WMo3Te8 (Imm2), +3% biaxial strain in the (010) plane; rev-vdW-DF2; distance from Mo to its farthest first-shell neighbor: 2.756 angstrom; perpendicular strain ε⊥ along the (010) normal: -1.519 %
ordered SnHf₀.₅Zr₀.₅O₃ (P4/mmm), on the lattice of Pb2HfZrO6; HSEsol; calculated energy gap: 2.63 eV
CdSiCS (P3m1); PBEsol (remark: doubtful); static dielectric constant κ: 13.5
Ni2As2S3Se3 (R3); LDA; DOS within ~0.2 eV of EF: 0.696 states/eV per atom
hexagonal close-packed Lu; WC; DOS within ~0.2 eV of EF: 1.637 states/eV per atom; average Fermi velocity: 3.046 10⁵ m/s
κ-AlFe₃C; PBE; magnetic moment per atom: 0.61 μ_B/atom
ordered GeS₀.₅Se₀.₅, two-dimensional structure, +0.5% biaxial strain in its plane; PBE (remark: doubtful: it relaxed to a cell whose proportions differ from the given one's by over 8%; without LO-TO splitting); maximum zone-center phonon frequency (no LO-TO splitting): 300 1/cm
MoSTe, sheet, +2% biaxial strain in its plane; PBE (remark: doubtful); E_vac − E_CBM: 3.64 eV